bixbyite In2O3 in Ia-3, Cd on In's site, charge +1, spin 1, on the In site with 6 O at a mean 2.19 Å, about C2 symmetry, nucleus: In with 6 O at 2.12 to 2.29 Å, 2.29 Å from the atom with the most spin, mean of 2 alike by DD-PBE0 on HSE06 geometries (remark: a lower, rearranged state exists; the isotropic part lacks core polarization) -> A_iso(¹¹⁵In) -29.7 MHz, ¹¹⁵In anisotropic HF coupling A_aniso (A∥ = A_iso + 2A_aniso) -0.79 MHz